Calculated properties

| Crystal | System | Method | Remark | Transition level above valence band of amorphous HfO2 (+1/0) [eV] | Transition level below conduction band of amorphous HfO2 (+1/0) [eV] | Transition level above valence band of amorphous Al2O3 (+1/0) [eV] | Transition level below conduction band of amorphous Al2O3 (+1/0) [eV] |
|---|---|---|---|---|---|---|---|
| interstitial H near the interface of amorphous HfO2 on amorphous Al2O3 | 1.9 Å into the amorphous Al2O3 from interface 1, bonded to 1 O at charge +1, bonded to 2 Al at charge -1 | HSE | one site in one model; one charge is only metastable; the H stays a proton, with its electrons on the stack's own atoms; this method missed its lab check | 5.46 | 0.10 | 5.54 | -0.10 |